With PBEsol, we obtain for AlZnScO4 in #160 (-1% isotropic strain within the (0001) plane) a softest optical mode frequency at q = 0 (negative if unstable) of 105.7 1/cm.

Calculations on InVP2Br2 in Pm with PBE+D3(BJ) yield a heat of formation of -0.30 eV/atom.

With PBE, we obtain for Y2TbO4Cl in #123 a magnetic moment per atom of 0.76 μ_B/atom.

With SevenNet-0 (machine-learned potential), we obtain for Tl2PBr in P4/mmm a heat of formation of -0.02 eV/atom.

Calculations on CoIrSi2 in #4 with PBEsol yield a heat of formation of -0.67 eV/atom.

Calculations on ordered Sn0.5Ge0.5 in #160 with PBEsol yield a unit cell dimension a of 4.312 Å, a lattice constant c of 53.68 Å, a ρ_calc of 5.514 g cm⁻³, a mean nearest-neighbour (NN) spacing of 2.604 Å and a shortest Sn–X distance (X any atom) of 2.645 Å.

With PBEsol, we obtain for In2Pt8Te in #123 (-3% isotropic strain within the (001) plane) a unit cell dimension a of 3.891 Å, a lattice constant c of 12.01 Å, a ρ_calc of 17.51 g cm⁻³, a mean nearest-neighbour (NN) spacing of 2.730 Å, a minimum first-shell distance around Pt of 2.704 Å and a maximum distance from Pt to its first-shell neighbors of 2.850 Å.

Calculations on BiTaK2O6 in #225 with WC yield a computed band gap of 0.72 eV.